Compound, Symmetry, Case, Method, Remark, Result
SnPb2Ge, "P-4m2, tetragonal", -1% uniaxial strain along [110], PET-OMAD-S (machine-learned potential), -, energy relative to the unstrained structure 0.243 meV/atom; σ_uniaxial (tensile > 0) -0.235 GPa
Na2H3CO4F, "P2_1/m, monoclinic", "+2% biaxial strain in the (010) plane, other dimensions held", PBEsol, -, energy relative to the unstrained structure 2.288 meV/atom; average in-plane stress (σxx + σyy)/2 (tensile > 0) 2.062 GPa
Ge4Si3, "R3m, rhombohedral", -3.6% biaxial strain in the (0001) plane, PBEsol, -, energy relative to the unstrained structure 36.81 meV/atom; average in-plane stress (σxx + σyy)/2 (tensile > 0) -7.766 GPa
ScGaAl2O6, R3, +1.5% uniaxial strain along [0001], PBEsol, -, energy relative to the unstrained structure 1.703 meV/atom; σ_uniaxial (tensile > 0) 4.155 GPa
tetragonal bismuth oxychloride, -, "+4.5% uniaxial strain along [110], other dimensions held", PBE+D3(BJ), -, energy relative to the unstrained structure 16.26 meV/atom; σ_uniaxial (tensile > 0) 6.122 GPa
SiGe, "Pmma, orthorhombic", "-3% biaxial strain in the (010) plane, other dimensions held", GFN1-xTB (tight binding), -, energy relative to the unstrained structure 25.74 meV/atom; average in-plane stress (σxx + σyy)/2 (tensile > 0) -6.316 GPa
ScNaSe2O6, "Pnma, orthorhombic", +4.5% shear strain between [010] and [100], PET-MAD-S 1.6 (machine-learned potential), -, energy relative to the unstrained structure -1.117 meV/atom; shear stress 0.692 GPa
matlockite-type BaFI, P4/nmm, +1.6% uniaxial strain along [100], CHGNet 0.3.0 (machine-learned potential), -, energy relative to the unstrained structure 0.619 meV/atom; σ_uniaxial (tensile > 0) 0.398 GPa
BiSbTe2, "P3m1, trigonal", +2.4% biaxial strain in the (0001) plane, PBE+D3(BJ), -, energy relative to the unstrained structure 7.583 meV/atom; average in-plane stress (σxx + σyy)/2 (tensile > 0) 1.536 GPa
SnSiO4, "Cmmm, orthorhombic", -0.75% biaxial strain in the (001) plane, rigid-ion Morse (force field), -, energy relative to the unstrained structure 1.740 meV/atom; average in-plane stress (σxx + σyy)/2 (tensile > 0) -3.742 GPa
MgPd3, Cmmm, "-3.6% uniaxial strain along [001], other dimensions held", MACE-MPA-0 (machine-learned potential), -, energy relative to the unstrained structure 12.61 meV/atom; σ_uniaxial (tensile > 0) -7.593 GPa
Al4PAs3, "Pmm2, orthorhombic", +3% biaxial strain in the (001) plane, PBE, -, energy relative to the unstrained structure 13.39 meV/atom; average in-plane stress (σxx + σyy)/2 (tensile > 0) 3.036 GPa
CaC2-type barium peroxide, -, "+3% uniaxial strain along [110], other dimensions held", PET-OMat-S (machine-learned potential), -, energy relative to the unstrained structure 5.639 meV/atom; σ_uniaxial (tensile > 0) 3.252 GPa
Mg2AsCl, P3m1, -1.2% biaxial strain in the (0001) plane, PBEsol, -, energy relative to the unstrained structure 2.219 meV/atom; average in-plane stress (σxx + σyy)/2 (tensile > 0) -1.300 GPa
Cd6ZnS7, I-4m2, -2% biaxial strain in the (110) plane, PET-OMat-S+D3(BJ) (machine-learned potential), -, energy relative to the unstrained structure 3.280 meV/atom; average in-plane stress (σxx + σyy)/2 (tensile > 0) -1.085 GPa
tungsten ditelluride, -, "sheet, -1.5% uniaxial strain along a shortest lattice vector", Stillinger-Weber (force field), -, "energy relative to the unstrained structure 2.207 meV/atom; in-plane uniaxial stress (+ tensile, − compressive) -1.287 N/m"
In2AsP, "P-4m2, tetragonal", -1.2% biaxial strain in the (001) plane, r2SCAN, -, energy relative to the unstrained structure 2.150 meV/atom; average in-plane stress (σxx + σyy)/2 (tensile > 0) -1.073 GPa
Ga5CuSe8, "P-42m, tetragonal", -3.6% uniaxial strain along [110], PBEsol, -, energy relative to the unstrained structure 8.402 meV/atom; σ_uniaxial (tensile > 0) -3.267 GPa
SnTiS4, "I-4, tetragonal", -1.5% uniaxial strain along [001], PBEsol, -, energy relative to the unstrained structure 0.361 meV/atom; σ_uniaxial (tensile > 0) -0.259 GPa
lithium chloride, "P6_3mc, hexagonal", +0.8% uniaxial strain along [0001], RPBE, -, energy relative to the unstrained structure 0.116 meV/atom; σ_uniaxial (tensile > 0) 0.197 GPa
MoWO6, "Cmcm, orthorhombic", -3% biaxial strain in the (001) plane, PBEsol, doubtful, energy relative to the unstrained structure 30.93 meV/atom; average in-plane stress (σxx + σyy)/2 (tensile > 0) -12.55 GPa
hexagonal cadmium sulfide, -, +1.5% biaxial strain in the (0001) plane, Stillinger-Weber (force field), -, energy relative to the unstrained structure 4.715 meV/atom; average in-plane stress (σxx + σyy)/2 (tensile > 0) 1.985 GPa
Ru2GeSi, "Pmn2_1, orthorhombic", +0.5% biaxial strain in the (001) plane, MACE-MPA-0 (machine-learned potential), -, energy relative to the unstrained structure 0.680 meV/atom; average in-plane stress (σxx + σyy)/2 (tensile > 0) 1.523 GPa
Pt3RuZr4Si4, "Pm, monoclinic", "+3% uniaxial strain along [010], other dimensions held", SevenNet-0 (machine-learned potential), -, energy relative to the unstrained structure 8.795 meV/atom; σ_uniaxial (tensile > 0) 5.485 GPa